Calculated properties

[r2SCAN+rVV10] CaCdCs2I6 (space group P-3m1, trigonal): calculated least direct gap with spin-orbit coupling = 2.56 eV
[r²SCAN] IrMg2Pt9 (space group P4/mmm, tetragonal): mean Bader basin volume (Mg) = 4.9 Å³, mean Bader basin volume (Ir) = 14.9 Å³, mean Bader basin volume (Pt) = 17.4 Å³